{"formula": "rhombohedral Ba1 Pt3", "sg": "R-3m, no. 166", "case": "(11-20) surface plane, t_film = 9.1 Å", "xc": "r2SCAN+SOC", "remark": "doubtful: it includes the strain energy of another functional's geometry", "surface energy [J/m²]": 1.3}
{"formula": "tetragonal Sb2 Sn1 Zn2", "sg": "I4cm, no. 108", "case": "(100) surface plane, t_film = 12.5 Å", "xc": "HSE", "remark": "doubtful: it includes the strain energy of another functional's geometry", "surface energy [J/m²]": 0.3}